Simulation summary

Crystal; Space group; Functional; Result
ZnSb2; I4_1/amd; r²SCAN+rVV10; "density 5.72 g cm⁻³; energy relative to competing phases 17 meV/atom; E_coh 2.46 eV per atom; DOS(E_F) 0.07 per eV per atom"
IrPS; Pca21; a calculation of effective masses (r²SCAN on HSE06's structure, without spin-orbit coupling); "average effective mass of holes with the r²SCAN functional 0.76 mₑ; electron effective mass for density of states calculations 0.58 mₑ; m*_e along the lightest axis 0.55 mₑ; heaviest principal electron mass 0.64 mₑ; energy of the next band above the CBM at the same k-point, relative to the CBM 1.14 eV; valence-band DOS effective mass 2.01 mₑ"
RbSc4Se5; P-6m2; r²SCAN+rVV10; net spin moment 0.00 Bohr magnetons per atom
HfNb4SnC4; R-3m; r2SCAN; net spin moment 0.00 Bohr magnetons per atom
NaAu(SH)2; C2; r2SCAN; "elastic shear modulus 4 GPa; tensile modulus 12 GPa"
Fe3Sn2Sb; P6/mmm; r2SCAN; atomic volume 18.6 Å³ per atom
In3AsSe2S; Cm; HSE06+D3; enthalpy of formation -0.54 eV per atom
K3OBr; C2/m; vdW-DF-cx; net spin moment 0.00 Bohr magnetons per atom
NaHfFeH6; F-43m; r2SCAN; "largest atomic magnetic moment 0.58 μB; magnetization 0.00 T; magnitude of the spin polarization at the Fermi level 0.0 %; energy of the lowest non-ferromagnetic order relative to the ferromagnetic state -6.1 meV per magnetic atom"
Zr2RhIrBi2; P-4m2; r²SCAN+D4; net spin moment 0.00 Bohr magnetons per atom
Li2Ir; P6/mmm; PBEsol; "λ⟨ω²⟩ 122 meV²; logarithmic average phonon frequency ω_log 14.8 meV"
LiPd4In3; Im-3m; r2SCAN; enthalpy of formation -0.60 eV per atom